## Ba1 O4 Sr3 (space group Cmmm), H_i defect
DD-RSH-CAM results
transition level (+1/-1) above E_v: 4.24 eV
transition level (+1/-1) below E_c: 1.40 eV

## rhombohedral BaTiO3, Cu_Ba defect
DD-RSH-CAM results
donor level (+1/0) above E_v: 0.96 eV
donor ionization energy (+1/0): 4.26 eV
acceptor ionization energy (0/-1): 3.87 eV
acceptor level (0/-1) below E_c: 1.35 eV